Computed values

orthorhombic Co1 Ge1 Mo1 Rh5 (Pmmm, #47) by PET-OMat-S (machine-learned potential) → volume 13.8 Å³/atom